Task: estimate the r2SCAN result for a (100)-oriented surface of BaI4 (P-1) (17.2 Å thick layer).
Answer: calculated Eg 1.79 eV

Task: estimate the PBEsol result for a (110)-oriented film of NiV (approx. thickness: 9 Å, orientation: {100} (parent cubic basis), substitution: Pd for outermost Ni).
Answer: nearest-neighbor distance averaged over all atoms 2.485 Å, thickness d from the bottommost to the topmost atom 7.327 Å and nearest-neighbor distance between a substituted site and the rest of the film 2.557 Å

Task: estimate the LDA (VWN) result for AuCu3-type Al3U (remark: not the ground state).
Answer: density of states N(E) averaged over approximately EF ± 0.2 eV 1.551 states/eV per atom, spin polarization near the Fermi level 39.56 % and max. atomic spin moment ms 1.669 Bohr magnetons

Task: estimate the PET-OMAD-S (machine-learned potential) result for Cd6MgS6Se2Zn (Fmm2).
Answer: isotropic aggregate VS 1.923 km s⁻¹ and elastic Debye temperature θD 222.2 K

Q: What does HSE06 give for the (100) surface of WSi2C3 (Imm2) (6.1 Å film) (remark: doubtful: it includes the strain energy of another functional's geometry)?
A: The γ_surf is 2.02 J/m².

Q: What does OFR2 give for the Va_V[0] defect in FeGaSe8V3 (R3m) (26-atom supercell, referenced to the pure elements) (remark: doubtful: it includes the strain energy of another functional's geometry)?
A: The formation energy is 3.54 eV.

Task: estimate the r2SCAN+D3(BJ) result for Nb substituting for W (site 3 of 3) in TaW3S4Se4 (Pm) (1 in 6).
Answer: energy of substitution -0.97 eV

Task: estimate the MACE-MPA-0+D3(BJ) (machine-learned potential) result for Ag3KSSe3Zr (R3m).
Answer: enthalpy of formation -0.69 eV/atom